Calculated properties

r2SCAN meta-GGA predicts that Ba2NbVS6 [C2/m] has an electron mass (along b) of 0.40 m_e, an electron mass (at 2° from a) of 1.2 m_e and an electron mass (at 2° from the normal to the ab plane) of 9.6 m_e.
r2SCAN meta-GGA predicts that ZrTiRh2Sb2 [Pm] has an electron mass (normal to the ab plane) of 0.55 m_e, an electron mass (along b) of 0.94 m_e and an electron mass (along a) of 0.99 m_e.
r2SCAN+U predicts that FeOF [Pmc21] has an electron mass (along a) of 13 m_e and an electron mass (along c) of 22 m_e.
r2SCAN+U predicts that CrZrO4 [P1] has an electron mass (at 11° from the normal to the ac plane) of 10 m_e, an electron mass (at 13° from the normal to the bc plane) of 13 m_e and an electron mass (at 15° from c) of 22 m_e.
r2SCAN meta-GGA predicts that Y3PO3 [C2/m] has an electron mass (normal to the ab plane) of 1.0 m_e, an electron mass (along b) of 2.6 m_e and an electron mass (along a) of 4.8 m_e.
r2SCAN meta-GGA predicts that Tc2O2F3 [C2/c] has an electron mass (at 26° from c) of 3.0 m_e, an electron mass (along b) of 5.7 m_e and an electron mass (at 18° from [101]) of 6.6 m_e.
r2SCAN meta-GGA predicts that Gd3NbO7 [Pnma] has an electron mass (along a) of 0.91 m_e, an electron mass (along b) of 7.0 m_e and an electron mass (along c) of 30 m_e.
r2SCAN+rVV10 predicts that CsAg2PS4 [I222] has an electron mass (along a) of 0.38 m_e, an electron mass (along b) of 0.42 m_e and an electron mass (along c) of 0.49 m_e.
r2SCAN+rVV10 gives KBiS2 [R-3m] an electron mass (in the ab plane) of 0.20 m_e and an electron mass (along c) of 2.8 m_e.
r2SCAN+U predicts that Rb2MnSnO4 [I-4] has an electron mass (in the ab plane) of 0.42 m_e and an electron mass (along c) of 0.39 m_e.
r2SCAN+U+rVV10 gives K2MoCl6 [C2/m] an electron mass (at 16° from a) of 3.5 m_e, an electron mass (along b) of 6.8 m_e and an electron mass (at 16° from the normal to the ab plane) of 7.8 m_e.
r2SCAN+U gives LaMnO4 [P21/c] an electron mass (at 5° from the normal to the bc plane) of 1.9 m_e, an electron mass (at 5° from c) of 10 m_e and an electron mass (along b) of 11 m_e.
r2SCAN+U+rVV10 gives β-TiBr3 [P63/mcm] an electron mass (in the ab plane) of 16 m_e and an electron mass (along c) of 3.2 m_e.
r2SCAN+rVV10 gives AgInTe2 [Pna21] an electron mass (along c) of 0.076 m_e, an electron mass (along a) of 0.085 m_e and an electron mass (along b) of 0.087 m_e.
r2SCAN+rVV10 predicts that C21H15BrN2S [P-1] has an electron mass (along b) of 3.3 m_e and an electron mass (at 12° from [10−1]) of 34 m_e.
r2SCAN+rVV10 predicts that AlPS4 [I222] has an electron mass (along c) of 0.68 m_e, an electron mass (along b) of 0.98 m_e and an electron mass (along a) of 2.7 m_e.